First-principles data

Formula & Case & Functional & Remark & Result \\
\hline
amorphous La2O3 & Y on La's site & HSE06 hybrid DFT & this method failed its lab check; a learned potential made the glass & CTL standard deviation across sites, (+1/0), relative to E$_{VBM}$ 0.20 eV \\
amorphous O$_{0.6}$Ga$_{0.4}$ & interstitial silver atom, E$_{F}$ = E$_{VBM}$, μ_Ag = E(fcc Ag) per atom, average over sites & r2SCAN meta-GGA & the same calculation in HSE06 failed its lab check; a learned potential made the glass; only 3 of 6 sites gave a value & defect formation energy (q = -1) 5.93 eV \\
amorphous As$_{28}$Sb$_{6}$Se$_{14}$Te$_{52}$ & - & r2SCAN+rVV10 & a learned potential made the glass & volumetric mass density 5.257 g/cc; tensile modulus 17.467 GPa; average CN 2.397; bond length averaged over all bonds 2.660 Å; ΔE$_{f}$ 0.068 eV atom⁻¹ \\
amorphous Sn$_{0.65}$Zn$_{0.25}$Ga$_{0.1}$O$_{1.7}$ & - & r2SCAN+rVV10 & a learned potential made the glass; this method failed its lab check; its conductivities tend to be low & diffuson thermal conductivity (Allen-Feldman) at 300 K 0.825 W/m·K; coefficient of thermal diffusivity at 300 K 0.325 mm²/s \\